Calculated properties

DFT (PBEsol) predicts that hexagonal Mn6NiBi2 [P-62m, hexagonal] (remark: not the ground state) has a lowest optical phonon frequency at Γ (imaginary shown as negative) of 63.18 1/cm. DFT (PBEsol) gives orthorhombic LuTa3O9 [Pnma, orthorhombic] a lowest optical phonon frequency at Γ (imaginary shown as negative) of 42.35 1/cm, an orientationally averaged electronic relative permittivity εr,∞ of 5.623 and a zero-frequency electronic refractive index (directional average) of 2.371. DFT (PBEsol) predicts that monoclinic Co2Pd2Ni3 [Cm, monoclinic] has a lowest optical phonon frequency at Γ (imaginary shown as negative) of 123.3 1/cm. PET-OMat-S (machine-learned potential) gives monoclinic Ti2Ta3Si4 [P21/c, monoclinic] a lowest optical phonon frequency at Γ (imaginary shown as negative) of 99.80 1/cm. PET-OMat-S (machine-learned potential) predicts that monoclinic MgRh6Pt [C2/m, monoclinic] has a lowest optical phonon frequency at Γ (imaginary shown as negative) of 117.2 1/cm. PET-OMat-S (machine-learned potential) predicts that rhombohedral Sr2ZnGa [R3m, rhombohedral] has a lowest optical phonon frequency at Γ (imaginary shown as negative) of 66.78 1/cm. SevenNet-0 (machine-learned potential) predicts that rhombohedral Lu2YAlO6 [R-3, rhombohedral] has a lowest optical phonon frequency at Γ (imaginary shown as negative) of 114.8 1/cm. PET-OMat-S (machine-learned potential) gives monoclinic Ni2AgCu5 [C2/m, monoclinic] a lowest optical phonon frequency at Γ (imaginary shown as negative) of 61.99 1/cm.